compound; theory; remark; result
perovskite KMgH3(110)/hexagonal MoS2(0001) junction; r2SCAN+rVV10; -; "work of separation 0.247 J/m²; shortest distance across 2.70 Å; interface dipole -0.0772 eV"
trigonal Co2AlSi2(0001)/cubic CaO(100) junction, coincidence cell 2; r2SCAN+rVV10; this method failed a lab check: work of separation; work of separation 1.18 J/m²
Fm-3m Al(111) on Fm-3m CoSi2(111); r2SCAN+rVV10; -; "work of separation 2.20 J/m²; shortest distance across 2.45 Å; contact potential -1.07 eV"
hexagonal Ti5Si3(10-10)/cubic Li3Sb(110) junction; r2SCAN+rVV10; this method failed a lab check: work of separation; work of separation 1.84 J/m²
monoclinic HfTe3(001)/tetragonal PbF4(001) junction; r2SCAN+rVV10; this method failed a lab check: work of separation; work of separation 0.444 J/m²
cubic CuBr(110)/tetragonal CuGaSe2(110) junction; r2SCAN+rVV10; -; "work of separation 0.648 J/m²; shortest distance across 2.31 Å; interface dipole 0.0246 eV"
cubic ScF3(110)/cubic ZnGa2O4(110) junction, coincidence cell 2; r2SCAN+rVV10; -; "work of separation 1.76 J/m²; shortest distance across 1.95 Å; interface dipole 1.40 eV"
cubic CdSe(110)/cubic Y2O3(110) junction; r2SCAN+rVV10; -; "work of separation 0.648 J/m²; shortest distance across 2.21 Å; interface dipole 1.45 eV"
Fm-3m LiCl(100) on Pm-3m Sr3BiN(100); r2SCAN+rVV10; -; "work of separation 0.568 J/m²; shortest distance across 1.93 Å; interface dipole 0.899 eV"
trigonal MgBr2(0001)/orthorhombic Sc2Se3(001) junction; r2SCAN+rVV10; -; "work of separation 0.199 J/m²; shortest distance across 3.40 Å; interface dipole -0.400 eV"
cubic SrS(100)/cubic CaSe(100) junction; r2SCAN+rVV10; -; "work of separation 1.10 J/m²; shortest distance across 2.93 Å; interface dipole -0.761 eV"
monoclinic Ga2O3(100)/zircon-type ZrSiO4(110) junction; r2SCAN+rVV10; -; "work of separation 0.934 J/m²; shortest distance across 1.95 Å; interface dipole -0.116 eV"
cubic CdS(110)/cubic GaAs(110) junction; r2SCAN+rVV10; -; "work of separation 1.43 J/m²; shortest distance across 2.34 Å; interface dipole 0.0563 eV"
rhombohedral Bi(01-12)/tetragonal SnO2(110) junction; r2SCAN+rVV10; this method failed a lab check: work of separation; work of separation 1.03 J/m²
cubic YN(100)/cubic CsPbF3(100) junction; r2SCAN+rVV10; -; "work of separation 1.07 J/m²; shortest distance across 2.30 Å; interface dipole -0.321 eV"
tetragonal Sr3Ti2O7(001)/rhombohedral SrCN2(01-12) junction; r2SCAN+rVV10; -; "work of separation 0.632 J/m²; shortest distance across 2.66 Å; interface dipole -0.872 eV"